DFT results

Formula & Symmetry & Case & Theory & Remark & Result \\
\hline
Mn5Si3-type pentatitanium trisilicide & - & Au_Ti (15-fold site), 1-in-20 replacement & DFT-PBEsol & - & substitution energy E_sub 1.24 eV \\
rubidium hexaiodopalladate (Rb₂PdI₆) & I4/m, no. 87 & (101) surface plane, 6.3 Å thick & mTASK & - & conduction band minimum below the vacuum level 4.71 eV \\
ZrNiSi2 & Cmcm & (001) surface, 7.6 Å film & DFT-HSE06 & - & electron work function 4.29 eV \\
Ti₂InAl & P4/mmm, no. 123 & - & DFT-PBEsol & - & near-Fermi-level density of states (DOS, window half-width ≈ 0.2 eV) 0.846 states/eV per atom; Fermi-surface average of v_F 3.063 10⁵ m/s; modulus of rigidity (Hill average) 66.21 GPa; VRH Young's modulus 166.4 GPa; stiffness matrix element C11 213.5 GPa; stiffness matrix element C12 57.75 GPa \\
Pt2SSe2Te & Pm & neutral Se vacancy (site 4 of 4), 24-atom cell, from the pure elements & rVV10 & - & energy of formation 1.85 eV \\
Ba₅Ca & - & film, in (101̄0) orientation,, ~13 Å thick ({11-20} of the parent hexagonal lattice) & DFT-PBEsol & - & unit-cell edge length a 6.944 angstrom; lattice constant b 7.367 angstrom; ⟨d_NN⟩ 4.097 angstrom; height difference Δz between the highest and lowest atoms 11.24 angstrom \\
Co8AlB3 & P422 & - & MACE-MPA-0 (machine-learned potential) & - & ΔE_f -0.14 eV/atom \\
Mg3CuAl3Ge2 & P-62m & - & r2SCAN-L & doubtful: it includes the strain energy of another functional's geometry & ΔE_f -0.17 eV/atom \\
IrCo(101̄0) slab & P3̄m1, no. 164 & 6.9 Å thick & DFT-PBEsol & - & ⟨d_NN⟩ 2.459 angstrom; film thickness measured between the outermost atomic centers 5.141 angstrom; shortest interatomic distance 2.378 angstrom \\
BaSrMg2Bi4 & I4mm & - & MACE-MPA-0 (machine-learned potential) & - & ΔE_f -0.62 eV/atom \\
Li₂MnBr₅ & Cm, no. 8 & Cd_Mn, 1-in-4 replacement & DFT-PBEsol & doubtful & computed largest eigenvalue gap in the neighborhood of the Fermi level 0.372 eV \\
MnAu2Ag6 & P-1 & - & DFT-HSE06 & - & near-Fermi-level density of states (DOS, window half-width ≈ 0.4 eV) 0.242 states/eV per atom; spin polarisation of the electronic states near the Fermi level -7.02 %; largest atomic spin magnetic moment 4.552 μ_B \\
Ti2Ag & I4/mmm & Zn substituting for Ti, 1 in 18 & PET-OMat-S (machine-learned potential) & - & substitution energy E_sub 0.17 eV \\
BaPb₄Se₅(010) slab & Immm, no. 71 & 9.3 Å thick & DFT-HSE06 & - & computed smallest direct gap 1.694 eV \\
Zn4Al3 & P63/m & (0001) surface, 4.6 Å film & DFT-HSE06 & - & electron work function 4.18 eV \\
tantalum disulfide (TaS₂) & R3̄m, no. 166 & Mo_Ta, 1-in-8 replacement & MACE-MPA-0 (machine-learned potential) & doubtful: it includes the strain energy of another functional's geometry & substitution energy E_sub 1.01 eV \\
Ta₂Ru₃Al & P4/mmm, no. 123 & - & r2SCAN+SOC & - & computed E_gap 0.00 eV \\
Hf₂Cu₂SnSiAs₂ & P4̄m2, no. 115 & - & DFT-r2SCAN & - & unit-cell edge length a 3.751 angstrom; c-axis length 9.645 angstrom; density 9.552 g/cm^3; ⟨d_NN⟩ 2.622 angstrom; average distance between As and its 8 nearest neighbours 2.659 angstrom \\
ZrPt₂Se₄Te₂ & Cm, no. 8 & nanosheet, 2-layer slab & DFT (LDA) & - & near-Fermi-level density of states (DOS, window half-width ≈ 0.2 eV) 0.210 states/eV per atom \\
TaPd₃ & - & film, in (101̄0) orientation,, ~14 Å thick ({10-10} of the parent hexagonal lattice) & DFT-HSE06 & - & near-Fermi-level density of states (DOS, window half-width ≈ 0.2 eV) 0.431 states/eV per atom \\
V4AlC2 & Cmcm & Se substituting for C, 1 in 12 & DFT-PBEsol & - & substitution energy E_sub 2.37 eV \\
beta-W-type Nb₃In & - & vanadium substitutional on In, 1-in-8 replacement & DFT-r2SCAN & - & substitution energy E_sub -0.22 eV \\
Ba₃In₂Ge₄(110) slab & C2/m, no. 12 & 8.4 Å thick & DFT-HSE06 & - & computed smallest direct gap 0.335 eV \\
SrAgTaS₄(100) slab & P2₁/m, no. 11 & 11.8 Å thick & GAM & - & computed smallest direct gap 1.896 eV \\